First-principles data

Rh(C2H4)2(acac) adsorbed on Rh(211) precovered with 11.2 B per nm², 1.78 nm² cell, acac: acetylacetonate / r2SCAN+rVV10//rev-vdW-DF2 (remark: the same calculation in rev-vdW-DF2 missed its lab check on clean surfaces; the slab's lower magnetic state isn't used; it binds differently on the clean surface) / ΔΔE_ads vs. clean surface (positive = weaker binding) 0.09 eV
NH$_{2}$ adsorbate on Ru(0001) precovered with ethylcyclopentadienyl at an areal density of 1.3 nm⁻², 1.59 nm² cell / rev-vdW-DF2 (remark: this method missed its lab check on clean surfaces; the clean surface's cell may differ in width) / ΔΔE_ads vs. clean surface (positive = weaker binding) 0.11 eV
MoCl4 adsorbed on Mo(110) precovered with 10.7 H per nm², 1.12 nm² cell / RPBE//rev-vdW-DF2 (remark: the same calculation in rev-vdW-DF2 missed its lab check on clean surfaces; it may split as it lands; an adsorbed state may be short-lived) / ΔΔE_ads vs. clean surface (positive = weaker binding) 1.47 eV